First-principles data

| compound | symmetry | system | method | remark | result |
|---|---|---|---|---|---|
| Ga2TaSi | Cmmm | (221) surface plane | PBEsol | perhaps lowered by a distortion | surface energy 0.85 J/m² |
| Mg2Sr2Li2SiTe3 | P-3m1 | - | DD-r2SCANH with spin-orbit coupling | - | excess of the least direct gap over the band gap by DD-r2SCANH 0.89 eV |
| Al2Co2Ge | P-3m1 | (01-11) surface plane | r2SCAN | - | adsorption energy of H by r2SCAN -0.72 eV; adsorption energy of N by r2SCAN -0.52 eV; adsorption energy of H less that of N by r2SCAN -0.20 eV |
| PtCoP | P4/nmm | (001) surface plane, spin polarization neglected | r2SCAN | - | surface energy 1.15 J/m² |
| Bi2Au3Ag | R-3m | - | r2SCAN+rVV10 | - | density 14.58 g/cm³; energy above competing phases 51 meV/atom; cohesive energy 3.27 eV/atom; states at Fermi level 0.23 per eV per atom |
| La3AuN | Cmcm | - | PBEsol | - | volume 24.5 Å³ per atom |
| ZrGaF7 | P2_1/c | - | HSE06 | - | calculated band gap 8.18 eV |
| RhY14Na2O14I14Br5 | P-1 | - | r2SCAN | - | bulk modulus 31 GPa |
| BiAsO3 | P-1 | - | r2SCAN+rVV10 | - | volume 16.6 Å³ per atom |
| In4HgMgSe8 | R3m | - | r2SCAN+rVV10 | - | shear modulus 19 GPa; Young's modulus 52 GPa |
| NaLu2CuSe4 | R3m | - | r2SCAN+rVV10 | - | volume 23.1 Å³ per atom |
| Nb3MnO4 | Pm-3n | - | r2SCAN | - | bulk modulus 211 GPa |
| Pb3RhNi | Pnma | - | PBEsol | - | net moment 0.00 μB per atom |
| RhRa2H6 | Fm-3m | (331) surface plane | r2SCAN | - | surface energy 0.49 J/m² |
| Al3LaTe6 | I422 | - | r2SCAN | - | bulk modulus 26 GPa |
| Ru12Tl12O41 | Imm2 | - | HSE06 | - | calculated band gap 0.15 eV |
| Al7Pd16Zr6 | Fm-3m | - | LDA | - | net moment 0.00 μB per atom |
| Cu2ReCl6 | P321 | - | r2SCAN+rVV10 | - | net moment 0.00 μB per atom |
| DyAu2Al2 | P4/nmm | (112) surface | r2SCAN | on (112), N next to Al and Dy, H to Au and Dy | barrier to splitting adsorbed NH3 in r2SCAN 1.12 eV; transition-state energy for splitting NH3 in r2SCAN -0.09 eV |
| AsSeF | P2_1/c | - | r2SCAN+rVV10 | - | energy of formation -1.01 eV per atom |
| MgCuAs | F-43m | - | r2SCAN | - | net moment 0.00 μB per atom |
| Nb14C6NTe7Se7 | P3 | - | r2SCAN+rVV10 | - | volume 18.5 Å³ per atom |
| h-YMO | P6_3cm | - | r2SCAN+U | - | bulk modulus 165 GPa |
| In4ZnHgSe8 | F-43m | - | r2SCAN+rVV10 | - | energy of formation -0.63 eV per atom |
| In2RaTe4 | Cccm | - | derived from a search for surface states (r2SCAN+rVV10) | - | share of the crystal's semilocal gap that the face keeps 100 % |
| α-Al4SiC4 | - | (21-30) surface plane | r2SCAN | - | surface energy 1.97 J/m² |
| Ga2IrLa | Cmcm | - | r2SCAN | - | net moment 0.00 μB per atom |
| Cu2PtNi4Sr4Na | P-3m1 | - | r2SCAN+rVV10 | - | volume 24.9 Å³ per atom |
| Zr5W2Ge2C6 | P63/mmc | - | r2SCAN | - | net moment 0.00 μB per atom |
| α-MnMoO4 | C2/m | (110) surface | r2SCAN+U | - | surface energy 0.26 J/m² |
| Al7O9 | P2_1/m | - | r2SCAN | - | net moment 0.00 μB per atom |
| Sc8MgSiS10 | C2/m | - | r2SCAN | - | net moment 0.00 μB per atom |